Relaxed structures from a DFT study of the step B2H6(g) → BH3* + BH3(g) (at two bonded surface atoms (bare Ge and bare Ge)) on otherwise H-covered Si(110)

They can include metastable forms, forms that only their symmetry keeps from distorting, and reference structures, such as a clean host or a free molecule. Many lattices were held, and may come from another functional. Learned potentials proposed many of the starting structures, and made any amorphous part.

A slab (1 B, 2 Ge, 25 H and 58 Si atoms), relaxed in r2SCAN+rVV10 with the first 24 atoms held:
86
Lattice="11.5311 0 0 0 10.8716 0 0 0 21" pbc="T T F"
H 0 0.499 4.75
H 3.844 0.499 4.75
H 7.687 0.499 4.75
H 1.922 3.578 4.75
H 5.766 3.578 4.75
H 9.609 3.578 4.75
H 0 5.934 4.75
H 3.844 5.934 4.75
H 7.687 5.934 4.75
H 1.922 9.014 4.75
H 5.766 9.014 4.75
H 9.609 9.014 4.75
Si 0 1.359 5.967
Si 3.844 1.359 5.967
Si 7.687 1.359 5.967
Si 1.922 2.718 5.967
Si 5.766 2.718 5.967
Si 9.609 2.718 5.967
Si 0 6.795 5.967
Si 3.844 6.795 5.967
Si 7.687 6.795 5.967
Si 1.922 8.154 5.967
Si 5.766 8.154 5.967
Si 9.609 8.154 5.967
Si 0 0.001 7.875
Si 3.844 0.011 7.9
Si 7.682 0.002 7.872
Si 1.928 4.068 7.877
Si 5.764 4.074 7.885
Si 9.611 4.077 7.876
Si 0.007 5.425 7.871
Si 3.843 5.432 7.877
Si 7.687 5.43 7.878
Si 1.923 9.521 7.876
Si 5.76 9.518 7.877
Si 9.608 9.521 7.871
Si 0.003 1.356 9.794
Si 7.687 1.361 9.788
Si 1.927 2.711 9.795
Si 5.76 2.723 9.818
Si 9.611 2.715 9.79
Si 0.001 6.79 9.777
Si 3.834 6.806 9.782
Si 7.688 6.803 9.784
Si 9.62 8.142 9.767
Si 1.915 8.161 9.79
Si 5.76 8.152 9.787
Si 3.847 1.346 9.855
Si 1.896 4.089 11.692
Si 9.596 4.079 11.703
Si 5.744 4.172 11.697
Si 11.515 5.445 11.7
Si 3.799 5.472 11.711
Si 7.699 5.465 11.715
Si 1.934 9.503 11.722
Si 5.784 9.488 11.717
Si 9.648 9.479 11.687
Si 7.726 10.811 11.655
Si 0.014 10.869 11.713
Si 3.87 10.844 11.79
Ge 5.702 2.483 13.364
Si 7.733 1.276 13.553
Si 11.514 1.389 13.605
Si 1.889 2.741 13.589
Si 9.58 2.701 13.602
Si -0.001 6.793 13.622
Si 3.838 6.814 13.635
Si 7.699 6.809 13.636
Si 1.911 8.145 13.638
Si 5.773 8.139 13.636
Si 9.621 8.147 13.62
Ge 3.672 1.18 13.864
H 7.678 0.43 14.778
H 11.53 0.528 14.827
H 9.534 3.55 14.83
H 1.85 3.625 14.793
H 3.85 5.909 14.825
H 7.708 5.912 14.832
H 11.522 5.908 14.826
H 1.893 9.024 14.846
H 5.77 9.029 14.836
H 9.629 9.044 14.815
H 5.623 3.069 14.991
B 4.85 2.033 15.454
H 5.619 1.306 15.998
H 4.035 2.692 16.029

A slab (1 B, 2 Ge, 25 H and 58 Si atoms), relaxed in rev-vdW-DF2 with the first 24 atoms held:
86
Lattice="11.5311 0 0 0 10.8716 0 0 0 21" pbc="T T F"
H 0 0.499 4.75
H 3.844 0.499 4.75
H 7.687 0.499 4.75
H 1.922 3.578 4.75
H 5.766 3.578 4.75
H 9.609 3.578 4.75
H 0 5.934 4.75
H 3.844 5.934 4.75
H 7.687 5.934 4.75
H 1.922 9.014 4.75
H 5.766 9.014 4.75
H 9.609 9.014 4.75
Si 0 1.359 5.967
Si 3.844 1.359 5.967
Si 7.687 1.359 5.967
Si 1.922 2.718 5.967
Si 5.766 2.718 5.967
Si 9.609 2.718 5.967
Si 0 6.795 5.967
Si 3.844 6.795 5.967
Si 7.687 6.795 5.967
Si 1.922 8.154 5.967
Si 5.766 8.154 5.967
Si 9.609 8.154 5.967
Si 3.843 0.013 7.914
Si 7.683 0.003 7.885
Si 11.529 0.004 7.89
Si 1.928 4.065 7.891
Si 5.765 4.075 7.89
Si 9.613 4.075 7.891
Si 0.011 5.431 7.888
Si 3.841 5.437 7.89
Si 7.688 5.435 7.891
Si 1.922 9.517 7.891
Si 5.76 9.514 7.891
Si 9.607 9.513 7.887
Si 0.003 1.353 9.822
Si 7.687 1.356 9.811
Si 1.926 2.713 9.821
Si 5.76 2.724 9.825
Si 9.611 2.715 9.816
Si 0.007 6.79 9.811
Si 3.829 6.805 9.809
Si 7.68 6.796 9.816
Si 9.618 8.135 9.796
Si 1.918 8.177 9.828
Si 5.755 8.155 9.816
Si 3.848 1.347 9.879
Si 1.894 4.07 11.741
Si 9.592 4.073 11.742
Si 5.728 4.156 11.717
Si 11.516 5.443 11.744
Si 3.789 5.472 11.748
Si 9.654 9.469 11.724
Si 7.732 10.805 11.687
Si 0.014 0.003 11.756
Si 7.689 5.456 11.759
Si 1.953 9.526 11.772
Si 5.782 9.488 11.758
Si 3.893 0.017 11.852
Ge 5.652 2.435 13.382
Si 7.719 1.264 13.601
Si 11.5 1.388 13.664
Si 1.893 2.728 13.66
Si 9.562 2.706 13.658
Si 0.002 6.791 13.677
Si 3.838 6.807 13.69
Si 7.695 6.8 13.693
Si 5.772 8.143 13.692
Si 9.619 8.146 13.675
Si 1.916 8.154 13.692
Ge 3.628 1.091 14.063
H 7.661 0.398 14.828
H 1.815 3.653 14.848
H 11.507 0.5 14.883
H 9.509 3.574 14.888
H 0.003 5.894 14.887
H 3.847 5.885 14.883
H 7.702 5.888 14.894
H 1.895 9.036 14.914
H 5.77 9.045 14.898
H 9.622 9.061 14.873
H 5.649 3.185 15.013
B 4.917 2.193 15.514
H 4.028 2.809 16.039
H 5.66 1.457 16.099

A slab (1 B, 2 Ge, 25 H and 58 Si atoms), relaxed in PBEsol with the first 24 atoms held:
86
Lattice="11.5311 0 0 0 10.8716 0 0 0 21" pbc="T T F"
H 0 0.499 4.75
H 3.844 0.499 4.75
H 7.687 0.499 4.75
H 1.922 3.578 4.75
H 5.766 3.578 4.75
H 9.609 3.578 4.75
H 0 5.934 4.75
H 3.844 5.934 4.75
H 7.687 5.934 4.75
H 1.922 9.014 4.75
H 5.766 9.014 4.75
H 9.609 9.014 4.75
Si 0 1.359 5.967
Si 3.844 1.359 5.967
Si 7.687 1.359 5.967
Si 1.922 2.718 5.967
Si 5.766 2.718 5.967
Si 9.609 2.718 5.967
Si 0 6.795 5.967
Si 3.844 6.795 5.967
Si 7.687 6.795 5.967
Si 1.922 8.154 5.967
Si 5.766 8.154 5.967
Si 9.609 8.154 5.967
Si -0.001 0.001 7.876
Si 3.844 0.012 7.901
Si 7.682 0.002 7.873
Si 1.929 4.067 7.878
Si 5.765 4.076 7.882
Si 9.613 4.078 7.877
Si 0.01 5.426 7.873
Si 3.842 5.433 7.878
Si 7.688 5.432 7.879
Si 1.923 9.52 7.877
Si 5.76 9.517 7.878
Si 9.607 9.518 7.873
Si 0.004 1.356 9.796
Si 7.688 1.362 9.787
Si 1.928 2.711 9.797
Si 5.761 2.725 9.812
Si 9.613 2.715 9.791
Si 0.005 6.789 9.782
Si 3.831 6.806 9.784
Si 7.683 6.798 9.791
Si 9.619 8.135 9.769
Si 1.915 8.168 9.797
Si 5.757 8.151 9.788
Si 3.85 1.348 9.854
Si 7.736 10.801 11.646
Si 0.018 0.001 11.717
Si 1.893 4.082 11.7
Si 9.594 4.076 11.707
Si 5.731 4.164 11.696
Si 11.514 5.445 11.708
Si 3.791 5.473 11.715
Si 7.692 5.457 11.723
Si 1.951 9.522 11.724
Si 5.788 9.488 11.717
Si 9.659 9.473 11.686
Si 3.891 10.869 11.801
Ge 5.665 2.433 13.329
Si 7.721 1.265 13.545
Si 11.503 1.392 13.61
Si 1.889 2.732 13.599
Si 9.564 2.699 13.604
Si 0.006 6.801 13.626
Si 3.838 6.821 13.637
Si 7.701 6.808 13.64
Si 5.776 8.14 13.637
Si 9.623 8.147 13.623
Si 1.916 8.16 13.637
Ge 3.629 1.12 13.935
H 7.656 0.414 14.784
H 11.519 0.516 14.839
H 1.842 3.63 14.811
H 9.512 3.555 14.844
H 0.009 5.911 14.843
H 3.843 5.912 14.841
H 5.774 9.038 14.849
H 9.625 9.055 14.826
H 7.712 5.908 14.85
H 1.898 9.042 14.859
H 5.625 3.095 14.976
B 4.885 2.067 15.416
H 5.646 1.323 15.975
H 4.034 2.701 15.993
